Simulation summary

formula; method; remark; result
SiGe (Ge content 90.625%)/Hg₀.₁₂₅Zn₀.₁₂₅Mg₀.₇₅S interface grown on GaAs(110); HSE06 + spin-orbit coupling; -; "hole barrier from the first layer into the second 2.51 eV; calculated first layer's gap 0.745 eV; calculated second layer's gap 3.32 eV"
In₀.₇₅Al₀.₂₅As₀.₁₈₇₅P₀.₈₁₂₅/GaAs interface grown on GaAs(110); HSE06 + spin-orbit coupling; -; "electron barrier from the first layer into the second -0.160 eV; hole barrier from the first layer into the second -0.309 eV; calculated first layer's gap 1.77 eV; calculated second layer's gap 1.30 eV"
cubic SrS(100) grown on P-AuBr(001); r²SCAN+rVV10; -; "work of separation 0.262 J/m²; shortest distance across 3.52 Å; interface dipole -0.0901 eV"
Fm-3m Ir(111) on Fm-3m Rb2PtCl6(111); r²SCAN+rVV10; this method failed a lab check: work of separation; work of separation 0.622 J/m²
tetragonal SrO₂(001) grown on monoclinic TaON(100); r²SCAN+rVV10; -; "work of separation 1.62 J/m²; shortest distance across 2.17 Å; interface dipole -3.42 eV"
HfO₂(001) [Pbca]/cubic In₂O₃(100) interface; r²SCAN+rVV10 with HSE06 band edges; -; "valence offset (film less substrate) -0.943 eV; conduction offset (film less substrate) 2.46 eV"
tetragonal Mo₅Si₃(100) grown on orthorhombic SrSi₆N₈(100); r²SCAN+rVV10; this method failed a lab check: work of separation; work of separation 2.97 J/m²
P6/mmm SrPd5(0001) on F-43m AlP(110); r²SCAN+rVV10; -; "shortest distance across 2.26 Å; interface dipole 0.0962 eV"